First-principles data

1. [Zn(C6H4O2)(OH)(H2O)]− in water, distorted tetrahedral, singlet, ligand bound by 2 phenolic O; ligand, in any protonation state: catecholate: ωB97M-V/SMD//B3LYP-D4 with no outer waters Wiberg bond order from Zn to the ligand's phenolic O 0.17, Wiberg bond order from Zn to hydroxide 0.26, Wiberg bond order from Zn to water 0.09